## rhombohedral RbErO₂ (101̄4)/cubic Si (111) junction
r2SCAN+rVV10 with HSE06 band edges results
remark: 4f levels left out
valence band discontinuity ΔE_v (positive if higher in the film): -3.90 eV
conduction band discontinuity ΔE_c (positive if higher in the film): 0.0710 eV

## interface of BaTi₀.₅Ge₀.₅O₃ with LaScO₃ on YScO₃(001)
a dielectric-dependent hybrid+SOC results
remark: this method failed a lab check: barrier for electrons
conduction band discontinuity ΔE_c (positive if higher in the second layer): 1.95 eV

## P63/mmc NiAs(10-11) on C2/m As2Te3(201), fit 2
r2SCAN+rVV10 results
minimum interfacial distance: 2.30 Å
interfacial dipole shift: 0.398 eV

## tetragonal CaHCl (001)/tetragonal CuGaSe₂ (101) junction, fit 2
r2SCAN+rVV10 with HSE06 band edges results
valence band discontinuity ΔE_v (positive if higher in the film): -1.63 eV
conduction band discontinuity ΔE_c (positive if higher in the film): 1.93 eV